Simulation summary

Ti4Au2N3 [P-3m1] (plane: (0 0 1), along: 1 0 0) was studied in r2SCAN, where its ideal shear strength of the (001) planes along a equals 2.3 GPa and its shear strain at the peak stress equals 4 %.